DFT results

Formula & Space group & Functional & Result \\
\hline
Zn$_{8}$Fe$_{4}$Sc & I4/mmm & r²SCAN & interband ε2 (0.5 eV) 66; interband ε2 (0.75 eV) 45; interband ε2 (1 eV) 35; interband ε2 (1.25 eV) 28; interband ε2 (1.5 eV) 25; interband ε2 (2 eV) 21 \\
TiNpAcO$_{6}$ & P312 & r2SCAN+U & mean Bader charge (Ac) 2.41 e; mean Bader charge (Np) 2.67 e; mean Bader charge (Ti) 2.37 e; mean Bader charge (O) -1.24 e \\
Cu$_{2}$V$_{3}$ & I4/mmm & r²SCAN & electrons per atom (filled shells, V 3d) 4.0; band centre from the Fermi level (filled shells, V 3d) -1.79 eV; electrons per atom (filled shells, Cu 3d) 9.7; band centre from the Fermi level (filled shells, Cu 3d) -3.49 eV \\
Zn$_{6}$Au$_{3}$Ca$_{2}$ & P-62m & r²SCAN & states at Fermi level with spin-orbit coupling 0.37 per eV per atom \\
C$_{4}$H$_{10}$Cl$_{2}$FeN$_{2}$ & C2/c & r2SCAN+rVV10 & electron mass (at 2° from the normal to the ab plane) 2.8 m_e; electron mass (along b) 19 m_e; electron mass (at 2° from a) 29 m_e \\
NdPr$_{2}$Tl$_{3}$Te$_{6}$ & C2/m & r2SCAN+rVV10 & electron effective mass 0.57 m_e \\
Sc2Pd2Ge3 & Cmcm & r²SCAN & mean Bader charge (Sc) 1.57 e; mean Bader charge (Pd) -0.69 e; mean Bader charge (Ge) -0.59 e \\
SnAu$_{2}$Sb & P4/mmm & r²SCAN & interband ε2 (0.5 eV) 50; interband ε2 (0.75 eV) 31; interband ε2 (1 eV) 31; interband ε2 (1.25 eV) 27; interband ε2 (1.5 eV) 25; interband ε2 (2 eV) 25 \\